Simulation summary

* unsupported 7-cation-layer (001) slab cleaved from ferroelectric o-Hf0.5Zr0.5O2 (Pca21), polarization axis c, Hf/Zr/Hf/Zr plane sequence, bare slab, positive and negative faces refer to the as-cut polarization: r2SCAN on r2SCAN+rVV10 geometries (remark: not checked against measurements) polymorph energy of the bulk from which the slab was cut, measured from the monoclinic (P21/c) bulk 55.3 meV per cation
* GaN(0001) with H2O on one quarter of the topmost Ga atoms and OH on all the others, band of the bend of OH bonded to Ga (the lower in wavenumber of 2 such; 2 modes per cell), cell area 1.0 nm²: rev-vdW-DF2 (remark: the slab has an unscreened polarization field) intensity-weighted ⟨ν̃_harm⟩ 874 1/cm
* the reaction RuCl4* + Zn* → RuCl3* + ZnCl* on Ru(0001): rev-vdW-DF2 (remark: the saddle is only one stage's, and another may be higher; a lower path, on which other bonds change too, may exist; DFT didn't follow the whole path) Ru-Cl bond length in the transition state (breaking bond) 5.38 Å, Cl-Zn bond length in the transition state (forming bond) 2.13 Å, imaginary frequency of the transition state (magnitude, rigid slab) 27 1/cm, Q_ads^TS (Bader, net) -0.75 e, ZPE difference between transition state and initial state -0.02 eV
* N at the Σ13 (320)[001] symmetric tilt grain boundary in fcc Cu, one solute atom per 0.69 nm²: PBEsol (remark: only its sign in r2SCAN was checked against measurements) Rice-Wang ΔW_sep per solute, most favorable free-surface site on either side of the fracture (< 0 embrittling) -0.47 eV
* non-crystalline silicon oxycarbide containing 9 atom % C but no H (simulation cell Si42C10O64), reaction Si-C + NH3 → Si-NH2 + H-C of one molecule with one Si-C bond, for a representative 1.89 Å bond between the Si under attack (bound to 2 O, 2 C) and the leaving-group C (bound to 4 Si, at 84°, 103° and 112° to the bond): transition-state theory on r2SCAN+rVV10 (remark: not checked against measurements; the glass is a bond-switching model; other bonds change too; may be several orders of magnitude too high; no tunnelling or back reaction) log10(r/s⁻¹) for the per-bond rate r at 25 °C and an equilibrium gas pressure of 1 bar -54.5
* SiH2(NEt2)2 adsorbed on bare CoSi2(111), ending in a Si-Co-Si trilayer, coverage 0.91 per nm², reacted: split into SiC8H21N2 (on Co and Si) and H (on Co), 1 Si-H bond opened: vdW-DF2 (remark: not checked against measurements; other products may be lower) reactive adsorption energy from the gas (negative if exothermic) -0.79 eV
* surface reaction CF(a) → C(a) + F(a) on the Ir(111) facet: rev-vdW-DF2 (remark: this method missed its lab check) forward barrier Ea,fwd, referenced to the adsorbed reactant 1.57 eV
* orthorhombic YMoC2 (space group Pnma), structure optimized with r2SCAN, axes chosen so that c > a > b: LAK + Boltzmann transport with a constant relaxation time (remark: the same calculation in r2SCAN missed its lab check on Hall coefficients for a constant mean free path; the mean Hall coefficient's sign depends on the scattering that is assumed) ordinary RH at 295 K (H ∥ a, low-field limit, negative if electron-like) 4.17 ×10⁻¹⁰ m³/C, initial slope dρ_H/dB of the ordinary Hall resistivity for B ∥ b at 295 K (negative if electron-like) -2.79 ×10⁻¹⁰ m³/C, low-field ordinary RH (295 K, H ∥ c) 6.54 ×10⁻¹⁰ m³/C, directionally averaged low-field Hall coefficient R0 at T = 295 K 2.64 ×10⁻¹⁰ m³/C
* free-standing (0001) film of 4 cation layers cut from hexagonal (P-3m1) La2O3, indexing cell 3.9 × 3.9 × 6.1 Å, surface cell 2×2, H2O coverage per face: 3 per 53 Å²: r2SCAN+rVV10 (remark: not checked against measurements; the film left that phase as it relaxed, and what it became depends on the search; the phase may yet survive in DFT) vertical distance from cation layer 1 to cation layer 2, counted from the surface and averaged over the upper and lower faces 3.393 Å, vertical distance from cation layer 2 to cation layer 3, counted from the surface and averaged over the upper and lower faces 3.138 Å
* cubic NiAl (space group Pm-3m), surface step with line direction [1-10] on the (110) plane, (5 5 -1) vicinal, 14.3 Å terraces, step height 1 layer, no reconstruction, 2nd-lowest-energy edge termination (PBEsol, midpoint μ), min. CN = 7 at Ni, Al deficit 0.5 atoms/period vs bulk + terraces, reported site: Ni with CN = 7 (r_cut = 2.98 Å): PBEsol outward displacement from the bulk position normal to the vicinal surface -0.24 Å, average change from bulk in the lengths of bonds to neighboring atoms -5.2 %, occupied d-band center relative to the Fermi level -1.56 eV
* bare Al(111), etch step CCl4(g) → CCl3 (near the surface, with no covalent bond to it) + Cl (on 1 Al) (CCl4 breaking its C-Cl bond), 1.10 nm² cell: r2SCAN+rVV10 chlorine-carbon distance in the transition-state geometry, for the bond that breaks 1.95 Å, lower bound on the imaginary frequency of the transition state 166 1/cm
* a-HfO2 slab with 6.7 surface OH per nm², reaction [C5H7O2]* + Hf(MeCp)2Me(OMe) → Me* + [C5H7O2]Hf(MeCp)2(OMe)* (Hf(MeCp)2Me(OMe) = methoxo(methyl)bis(methylcyclopentadienyl)hafnium) at a full inhibitor layer of acetylacetone (enol) (bound by Hacac + OH* → C5H7O2* + H2O; 3.3 per nm²), supercell area 1.19 nm², p_gas = 10 Pa: transition-state theory on HSE06-D3(BJ)//r2SCAN+rVV10 (remark: not checked against measurements; a product has no bond to the surface, and might desorb; an unconfirmed saddle; one patch of a glass that a learned potential made; the product can fall back, so it assumes a further step that takes 1 s; with estimated vibrations) log10 of the net rate per site in s⁻¹ at 150 °C, ignoring competing reactions -21.3, log10 of the net rate per site in s⁻¹ at 250 °C, ignoring competing reactions -18.1, log10 of the net rate per site in s⁻¹ at 350 °C, ignoring competing reactions -17.5
* gaseous Nb(NtBu)Cl2⁻, triplet, anion of: (tert-butylimido)dichloroniobium: ωB97X-D3(BJ) (remark: a ground state's spin is unsure) net Hirshfeld charge on the Nb atom 0.35 e, Hirshfeld partial charge of the tert-butylimido (NtBu) ligand -0.50 e, charge on each chlorine atom by Hirshfeld partitioning -0.42 e, spin population (Hirshfeld) of the niobium atom 1.87, Hirshfeld fragment spin of the tert-butylimide ligand -0.01, Hirshfeld atomic spin population of each Cl 0.07
* fluorinated wurtzite ZnO(10-10) with 11.9 F/nm², reaction Zn(py)* + 2 F* → Zn vacancy + ZnF2(py)(g) (py = pyridine) at a top Zn atom (originally bonded to 4 F and 1 O), 1.34 nm² surface cell: HSE06-D3(BJ)//r2SCAN+rVV10 (remark: not checked against measurements; a state may be metastable; the surface is metastable, as it has a lower form) energy required for desorption of the etch product 2.59 eV
* Sn_Zn with added H near the a-Al2O3/a-InGaZn4O7 interface, 2.3 Å into the a-InGaZn4O7 from interface 1: HSE06 (remark: one site in one model; not checked against measurements) energy gain on capture of a free H atom (positive if bound) without change of the charge state +2 1.65 eV, binding energy with respect to atomic H (positive = exothermic binding) at EF = EV of amorphous InGaZn4O7 4.69 eV, energy required to remove the H atom to a free atom, with the Fermi level at midgap of amorphous InGaZn4O7 3.45 eV, energy gain on capture of a free H atom (positive if bound), Fermi level at the a-InGaZn4O7 conduction band minimum 2.22 eV
* zero-bias junction of w-Al0.67Sc0.33N(0001) with N-terminated VN(111) on both sides, ordered-alloy slab of 8 cation planes, minority cations forming zigzag chains, NaCl-structure VN strained to fit the slab, abrupt single-domain approximation, interface where the polarization points into the slab: r2SCAN+rVV10 (remark: not checked against measurements; an electrode reconstructed) N_contacts/A for Sc(film)–N(electrode) 3.6 per nm², min. contact length (film Sc to electrode N) 2.52 Å, average Sc(film)–N(electrode) contact distance 2.52 Å, N_contacts/A for Al(film)–V(electrode) 7.2 per nm², min. contact length (film Al to electrode V) 2.86 Å, average Al(film)–V(electrode) contact distance 2.91 Å
* polar Pca2_1 Hf0.5Zr0.5O2(111) slab between the (0001) faces of two ruthenium electrodes shorted together, 6 cation planes thick, ordered alloy, hcp Ru strained to fit the film, abrupt single-domain model, polarization counted from cubic fluorite, with 1 O added for each outermost cation at its top interface, polarized away from the top interface, at the interface that the polarization points toward: r2SCAN+rVV10 (remark: not checked against measurements) distance between the film's outermost cation plane and the first electrode plane 2.84 Å, buckling of the interfacial electrode plane 0.16 Å, electrode Bader charge (half nearest the interface) -0.50 e/nm², average Bader charge per O atom in the film's outermost O layer -1.27 e, maximum height of the film's O atoms above its outermost cation plane 0.82 Å
* periclase (MgO), Ga atom occupying a Mg lattice site: DD-RSH-CAM (remark: a lower state may be missing; a further charge may be stable; this method missed its lab check) q_max (stable charge states) 1 e, lowest charge state that is stable -1 e
* gas-phase reaction Sr(iPrCp)2 → Sr(iPrCp) + iPrCp: a collision-limit estimate on ωB97M-V//PBE0-D3(BJ) (remark: not checked against measurements) log10 of the upper limit to the high-pressure-limit rate constant (s⁻¹) at 200 °C -21.4, log10 of the upper limit to the high-pressure-limit rate constant (s⁻¹) at 300 °C -14.0, log10 of the upper limit to the high-pressure-limit rate constant (s⁻¹) at 400 °C -8.8
* reaction Ta(NH2)Cp(CO)* → TaCp(CO)* + NH2* on N-terminated ε-TaN(10-11): harmonic transition-state theory on r2SCAN+rVV10//rev-vdW-DF2 (remark: the same calculation in rev-vdW-DF2 missed its lab check on barriers) base-10 logarithm of the forward reaction rate constant in s⁻¹ at 200 °C 5.1, base-10 logarithm of the forward reaction rate constant in s⁻¹ at 300 °C 6.6, base-10 logarithm of the forward reaction rate constant in s⁻¹ at 400 °C 7.6, log10 of the reverse rate constant in s⁻¹ at 300 °C, per site at unit coverages 0.3
* NH3 adsorbed on bare α-quartz SiO2(0001), closed by siloxane bridges, coverage 0.70 per nm², intact: CCSD(T)-corrected RPA+rSE//r2SCAN+rVV10 (remark: not checked against measurements) adsorption energy (negative if bound) -0.16 eV
* Ir4 cluster on Ag(111), putative global minimum, unreacted with the surface: r2SCAN+rVV10 (remark: this method missed its lab check) energy gain per atom on clustering of isolated adatoms (positive if clustering is favorable) 1.88 eV, energy to remove one atom from the cluster as an isolated adatom 3.11 eV, energy per metal atom referenced to the bulk phase of the metal 2.42 eV, mean adsorption energy per atom relative to free atoms (positive = exothermic) 5.16 eV, energy required to break up into separate 2- and 2-atom clusters on the surface 3.33 eV
* tetragonal BaTiO3, In atom occupying a Ba lattice site: r2SCAN with HSE06 band edges (remark: the perfect host is probably unstable at 0 K; such peaks were too low in GaN; this method missed its lab check on levels) PL peak position for radiative hole capture by the 0 charge state 1.59 eV
* amorphous oxide of In and Zn in the atomic ratio 1:5, Zn atom (bonded to 4 O; 3.59 Å from the defect) at an O vacancy holding one H (charge -1; as H on metal; the missing O was bonded to 4 Zn; nearest metals Zn at 1.8 Å, Zn at 1.9 Å, Zn at 2.2 Å, Zn at 2.8 Å and Zn at 3.4 Å): HSE06 on r2SCAN geometries (remark: such values missed their lab check; a learned potential made the glass; it may ionize in a larger cell; metals trap two of the electrons, and in HSE06 such forms are almost never as stable as charge +1) nuclear quadrupole coupling constant C_Q of ⁶⁷Zn -16.2 MHz